Computed values

1. beta-Si₃N₄, N vacancy neighboring C substituting for Si, charge 0, spin 1/2, on the N site with 3 Si at a mean 1.73 Å, about Cs symmetry, nucleus: N with 1 C at 1.45 Å and 2 Si at 1.76 Å, 1.45 Å from the atom with the most spin: DD-PBE0 on HSE06 geometries a_iso(¹⁴N) 20.2 MHz, ¹⁴N dipolar HFCC A_dip (A∥ = A_iso + 2A_dip) 4.36 MHz, Voronoi atomic spin population ρ 0.087 electrons